Calculated properties

According to mBEEF, the Pd_Ta defect in monoclinic O8Ta2Zn3 (C2/c, no. 15) (1 in 4) (remark: doubtful: it includes the strain energy of another functional's geometry) has a substitution energy of 10.09 eV.
At the MACE-MPA-0 (machine-learned potential) level, cubic La3N4Sm (Pm-3m, no. 221) shows a volume of 18.1 Å³ per atom.
At the HSE06 level, rhombohedral CdGaSbSe(11-20) surface (R3m, no. 160) (15.1 Å film) shows a mean distance to the nearest neighbour of 2.550 Å, a distance between the film's outermost nuclei of 13.62 Å and a shortest distance between two atoms of 2.394 Å.
According to r2SCAN+D3(BJ), orthorhombic SSeTeZn3(100) surface (Imm2, no. 44) (6.0 Å film) has an ionization energy of 5.45 eV.
According to GGA-PBEsol, monoclinic Co3Ni4Pt2(110) surface (C2/m, no. 12) (9.7 Å film) has a work function of 4.90 eV.
According to optB88-vdW, a two-dimensional crystal of rhombohedral AsCdISr (R-3m, no. 166) (1 layer) has a computed smallest direct gap of 0.681 eV.
According to TM, the V_Zn^{×} defect (site 2 of 5) in rhombohedral Cd2S6SeZn5 (R3m, no. 160) (42-atom cell, from the pure elements) (remark: doubtful: it includes the strain energy of another functional's geometry) has a formation energy of 3.77 eV.
According to HISS, tetragonal AuIr2Zn3(110) surface (P4/mmm, no. 123) (6.5 Å film) has a work function of 4.98 eV.
At the GGA-PBEsol level, monoclinic Co3Mo2Pt4 (C2/m, no. 12) shows a formation energy of -0.19 eV per atom.
At the WC level, YAu3Ga2 (C2/m) shows a density of states within about 0.4 eV of the Fermi level of 0.353 states/eV per atom.
According to r²SCAN, tetragonal CoRh4 (I4/m, no. 87) has a magnetic moment of 0.71 μB per atom.
According to HSE06, the P_O defect (site 2 of 2) in orthorhombic B2K3O6Y (Pnnm, no. 58) (1 in 24) has a computed gap between filled and empty levels of 2.267 eV, a net spin moment of the cell of 1 μB and a largest spin moment on one atom of 0.293 μB.